DFT results

crystal; space group; case; method; remark; result
Co2NiCu; I-4m2; (100) surface, 5.3 Å film; MACE-MPA-0 (machine-learned potential); -; surface energy 2.15 J/m2
Al1 Ir1 Mg1 Ti1(110) slab; F-43m, cubic; 13.1-Å-thick slab; PBEsol; -; work function 4.13 eV
Cd1 Hg1 S3 Zn1; P2_1, monoclinic; -; PBEsol; -; volume per atom 22.9 Å³/atom
H2 Li1 N1; C2/c, monoclinic; -; GLLB-SC; -; harmonic mean of the directional hole effective masses 1.573 mₑ
Be1 Si1 Te4 Tl2(100) slab; I-42m, tetragonal; 8.3-Å-thick slab; LDA; -; E_vac − E_CBM 4.98 eV
In2 Ir1 O6(001) slab; P4_2/mnm, tetragonal; 14.7-Å-thick slab; HSE06; -; VBM depth below vacuum 5.51 eV
Sc3Te2Se2; C2/m; (110) surface, 3.7 Å film; MACE-MPA-0 (machine-learned potential); -; surface energy 0.47 J/m2
Ca1 F6 Ti1; C2/m, monoclinic; -; r²SCAN+rVV10; -; theoretical bandgap energy 5.41 eV
Cd2 Mg1 O4 Sn1; Amm2, orthorhombic; neutral native magnesium interstitial, 32-atom simulation cell, with respect to the elemental phases; MS1; doubtful: it includes the strain energy of another functional's geometry; formation energy E_f -0.46 eV
Al1 Mn1 Ni1 Rh1(110) slab; F-43m, cubic; 4.1-Å-thick slab; PBEsol; -; "avg. NN distance rNN 2.474 Å; extent of the slab's atomic coordinates along the surface normal 2.275 Å; minimum nearest-neighbour distance 2.464 Å"
Ag1 La1 Y4; P4/mmm, tetragonal; substitutional cadmium impurity at the silver site, substitution level 1/4; rev-vdW-DF2; -; DOS near EF (about ±0.4 eV) 1.496 states/eV per atom
In3Ga3PSb5; Pmm2; neutral Ga-on-Sb antisite (site 2 of 3), 24-atom cell, from the pure elements; r²SCAN+SOC; doubtful: it includes the strain energy of another functional's geometry; formation energy E_f 1.37 eV
PdCuO2; R-3m; -; PET-MAD-S 1.6 (machine-learned potential); -; volume per atom 11.0 Å³/atom
As1 Cu1 Pd5; P4/mmm, tetragonal; substitutional silicon impurity at the arsenic site, substitution level 1/4; HSE06; -; substitution energy -0.65 eV
Al2 Se1 Si1(110) slab; I-42d, tetragonal; 4.0-Å-thick slab; LDA; -; E_vac − E_CBM 4.16 eV
Fe11Co2Pt2Ni; Pmm2; neutral Co vacancy (site 1 of 2), 32-atom cell; r2SCAN; -; "DOS near EF (about ±0.4 eV) 0.617 states/eV per atom; spin polarization P close to the Fermi level -55.60 %; total spin moment per cell 74.35 μ_B; largest local magnetic moment (spin contribution) 3.235 μ_B"